DFT results

compound & functional & work function [eV] & ordering energy [meV] & film's stress [N/m] & work of separation [J/m²] \\
\hline
Pd(100)|NiO|MgO at +1.2% strain & PBE+U & 3.41 & 80.0 & -10.1 & 0.800 \\
Ag(100)|NiO|NiO|NiO at −1.2% strain & PBE+U & 3.66 & 78.9 & -6.88 & 0.434 \\
Mo(100)|MnO|MgO at +1% strain & VASP (PBE+U) & 2.82 & -56.9 & 3.76 & 2.64 \\